| Crystal | System | Method | Remark | Result |
|---|---|---|---|---|
| vacuum-separated Hf0.5Zr0.5O2 (011) slab containing 6 cation planes and constructed from the non-centrosymmetric orthorhombic structure (space group Pca2_1) | polar axis c, Hf and Zr in alternate planes, with 1 × (F⁻ added on the positive face and O replaced by F on the negative face) per 37 Å² cell | r²SCAN+rVV10 | not checked against measurements | mean Bader charge of the cations in cation layer 1 from the face the polarization points toward 2.64 e; mean Bader charge of the cations in cation layer 2 from the face the polarization points toward 2.65 e; mean Bader charge of the cations in cation layer 3 from the face the polarization points toward 2.67 e; mean Bader charge of the cations in cation layer 4 from the face the polarization points toward 2.66 e; mean Bader charge of the cations in cation layer 5 from the face the polarization points toward 2.69 e; mean Bader charge of the cations in cation layer 6 from the face the polarization points toward 2.62 e |
| freestanding (101)-oriented tetragonal ZrO2 (P42/nmc) thin film with a thickness of 5 cation layers | indexed on a 3.6 × 3.6 × 5.2 Å cell, with 1 NH3 taken up on each face per 45 Å² cell | r²SCAN+rVV10 | not checked against measurements | avg. cation Bader charge, cation layer no. 1 from surface, avg. of both faces 2.65 e; avg. cation Bader charge, cation layer no. 2 from surface, avg. of both faces 2.69 e; avg. cation Bader charge, cation layer no. 3 from surface, avg. of both faces 2.69 e |
| vacuum-separated HfO2 (101) slab containing 8 cation planes and constructed from the non-centrosymmetric orthorhombic structure (space group Pca2_1) | polar axis c, in-plane lattice relaxed, with areas as cut, with 1 × (OH⁻ added on the positive face and H⁺ added on the negative face) per 36 Å² cell | r²SCAN+rVV10 | not checked against measurements | mean Bader charge of the cations in cation layer 1 from the face the polarization points toward 2.60 e; mean Bader charge of the cations in cation layer 2 from the face the polarization points toward 2.65 e; mean Bader charge of the cations in cation layer 3 from the face the polarization points toward 2.66 e; mean Bader charge of the cations in cation layer 4 from the face the polarization points toward 2.66 e; mean Bader charge of the cations in cation layer 5 from the face the polarization points toward 2.66 e; mean Bader charge of the cations in cation layer 6 from the face the polarization points toward 2.66 e |